Calculated properties

We ran HSE06 on interstitial Cl in Al8SbAs7 [F-43m] (an ordered alloy, with the pure elements as reservoirs) (remark: a lower state may be missing; not checked against measurements) and found that its formation energy with Fermi level in mid gap is 1.06 eV, its most stable charge with Fermi level in mid gap is -1 e, its formation energy with Fermi level at valence band top (charge +1) is 0.54 eV and its formation energy with Fermi level at valence band top (charge -1) is 1.89 eV. We ran r2SCAN+rVV10 with HSE06 band edges on interstitial O in Mg3CdTe4 [P-43m] (an ordered alloy, with the pure elements as reservoirs) (remark: a lower state may be missing; not checked against measurements) and found that its formation energy with Fermi level in mid gap is -1.33 eV and its most stable charge with Fermi level in mid gap is -2 e.